First-principles data

We ran PBEsol on TiTa4NbGe3 (R3) (remark: doubtful: the cell and its end members may not have kept one structure) and found that its formation energy referenced to the R3 phases of TiNb5Ge3 and TiTa5Ge3 is 1.609 meV atom⁻¹.